First-principles data

| Crystal | Symmetry | System | Theory | Result |
|---|---|---|---|---|
| AlIn2Ga3N6 (aluminum indium gallium nitride) | Cm, no. 8 | ε_[100] = +0.5%, uniaxial | GFN1-xTB (tight binding) | ΔE vs. the undeformed cell 0.128 meV per atom; σ_uniaxial (tensile > 0) 0.573 GPa |
| ordered Ge0.5Sn0.5Si2N4 | P1, no. 1 | ε_[100] = +2.4%, uniaxial | SevenNet-l3i5 (machine-learned potential) | ΔE vs. the undeformed cell 6.680 meV per atom; σ_uniaxial (tensile > 0) 8.024 GPa |
| β-Sn | I4_1/amd, no. 141 | +1% biaxial strain parallel to (001) | PET-OMat-S (machine-learned potential) | ΔE vs. the undeformed cell 1.952 meV per atom; mean biaxial stress (tension positive) 1.095 GPa |
| Fe2GeS4 | Fd-3m, no. 227 | +1.6% biaxial (001) strain at constant perpendicular cell length | PET-OMat-S (machine-learned potential) | ΔE vs. the undeformed cell 6.516 meV per atom; mean biaxial stress (tension positive) 3.860 GPa |
| CoNi3Ge2Si2 | Pm, no. 6 | +0.5% biaxial strain parallel to (001) | SevenNet-l3i5 (machine-learned potential) | ΔE vs. the undeformed cell 0.320 meV per atom; mean biaxial stress (tension positive) 0.802 GPa |
| ordered Si0.5Ge0.5 | Pmma, no. 51 | -3% biaxial strain parallel to (010) | PBE | ΔE vs. the undeformed cell 22.29 meV per atom; mean biaxial stress (tension positive) -5.559 GPa |
| HfZr3O8 | I-42m | -0.8% biaxial strain in the (110) plane | PET-OMAD-S (machine-learned potential) | ΔE vs. the undeformed cell 1.280 meV per atom; mean biaxial stress (tension positive) -2.386 GPa |
| intermetallic La2Ni2In | P4/mbm, no. 127 | strained +3% in shear between [110] and [001] | MACE-MPA-0 (machine-learned potential) | ΔE vs. the undeformed cell 2.220 meV per atom; τ 1.040 GPa |